compound; system; method; remark; E(pre-reaction complex) − E(empty glass) − E(free molecule) [eV]
a-HfSiO₄; reaction Hf-O + H2S → Hf-SH + H-O of one molecule with one Hf-O bond, a single 1.97 Å bond, picked for its low product energy, between the attacked Hf (bound to 6 O) and the leaving O (bound to 2 Hf, bond angle 107°); PBE0-D3(BJ) on r2SCAN+rVV10 geometries; "not checked against measurements; a learned potential made the glass; other bonds change too; the search is unsure in glasses with a metal"; -1.10
a-Ga₂O₃; reaction Ga-O + H2 → Ga-H + H-O of one molecule with one Ga-O bond, one bond chosen as representative, 1.84 Å long, coordination 5 O at the attacked Ga and 3 Ga at the leaving O, angles to the bond at that O 99° and 129°; PBE0-D3(BJ) on r2SCAN+rVV10 geometries; "not checked against measurements; a learned potential made the glass; the search is unsure in glasses with a metal"; 0.01
phosphosilicate glass with one P to eight Si (modelled as Si32P4O74); reaction P=O + H2 → P(H)-OH of one molecule with one P=O bond, at one 1.45 Å bond picked as typical, with the attacked P bonded to O at 1.45, O at 1.55, O at 1.58 and O at 1.58 Å, and the double bond's O to 1 P; rev-vdW-DF2 on r2SCAN+rVV10 geometries; "not checked against measurements; the glass is a bond-switching model"; -0.11
a-GeS₂; reaction S-S + H2 → S-H + H-S of one molecule with one S-S bond, at one 2.05 Å bond picked for a low transition state and as typical, with the attacked S bonded to 1 S and 1 Ge, and the leaving S to 1 S and 1 Ge at an angle of 100° to the bond; rev-vdW-DF2 on r2SCAN+rVV10 geometries; "not checked against measurements; a learned potential made the glass; includes a lasting rearrangement of the glass"; 0.12